DFT results

formula & space group & case & measured & theory & remark & result \\
\hline
WMoO6 & Amm2 & sheet, 1 layer & - & LDA & doubtful & ionization potential (IP) 8.95 eV \\
VNiP & F-43m, #216 & (110) facet, 9.5-Å-thick slab & - & PBEsol & - & N(E) within ~0.2 eV of E$_{F}$ 1.188 states/eV per atom; electron spin polarization in an energy window around E$_{F}$ 59.48 %; largest single-site spin moment (m$_{max}$) 1.653 μB \\
zinc blende gallium monoarsenide & F-43m, #216 & (110) facet, 8.1-Å-thick slab & bulk GaAs (zincblende, F-43m): band gap = 1.42 eV (298 K) & HSE06@PBE & - & calculated band-gap energy 1.67 eV \\
chalcopyrite ZnGeAs2 & I-42d & P substituting for As, 1 in 16 & - & PBE & - & lattice constant a 5.743 Å; c 11.30 Å; average bond length at the dopant site (4 nearest neighbors) 2.398 Å; per-atom volume change ΔV/V$_{0}$ -0.940 % \\
rock salt silver monochloride & Fm-3m, #225 & (001) facet, 11.2-Å-thick slab & AgCl (Fm-3m): electron affinity = 3 eV & r2SCAN & - & CBM depth below vacuum 4.20 eV \\
hexagonal zinc monoselenide & - & Fe$_{\mathrm{Zn}}$ center, doped with 5.56% iron and biaxially strained by +2% in the (0001) plane & - & PBE & - & cell spin magnetic moment 4 μB; largest single-site spin moment (m$_{max}$) 3.286 μB \\
Sc$_{4}$AlGa$_{3}$O$_{12}$ & R3, #146 & - & - & PBEsol & - & E$_{f}$ -2.89 eV atom⁻¹ \\
LiInO2 & I41/amd & Zn substituting for In, 1 in 8 & - & PBE & - & calculated E$_{gap}$ (HOMO-LUMO) 0.000 eV \\